Within r2SCAN, a Ni substitutional on Pd (NiPd) (13-fold site) in Pd6CuSn2 (P4_2/mnm) (1 out of 24) is found to have an energy of substitution of 0.79 eV.
An In substitutional on Mg (InMg) in SrMg2Cu2Sn2 (R-3m) (1 out of 8) was studied in PET-OMat-S (machine-learned potential), where its energy of substitution equals 0.69 eV.
A La substitutional on Ba (LaBa) in Ba2RuN2 (I4/mmm) (1 out of 10) was studied in r2SCAN+D3(BJ)-ATM, where its energy of substitution equals -0.75 eV.
Within LDA, an As substitutional on Si (AsSi) in Ga2SiTe (I-42d) (1 out of 8) (remark: doubtful: it includes the strain energy of another functional's geometry) is found to have an energy of substitution of -0.12 eV.
Within r2SCAN+rVV10, a Ge substitutional on Sn (GeSn) in Cu2HgSnTe4 (I-42m) (1 out of 4) is found to have an energy of substitution of 0.38 eV.
Within MACE-MPA-0+D3(BJ) (machine-learned potential), a C substitutional on Se (CSe) in wurtzite cadmium(II) selenide (1 out of 18) is found to have an energy of substitution of 5.53 eV.
Within PBEsol, a Se substitutional on Te (SeTe) in nickel monotelluride (NiTe) (R3m) (1 out of 15) is found to have an energy of substitution of -0.07 eV.
A Si substitutional on P (SiP) (next to 3 Al and 1 In) in ordered In0.25Al0.75P0.5As0.5 (P1) (1 out of 12) was studied in PBEsol, where its energy of substitution equals 2.04 eV.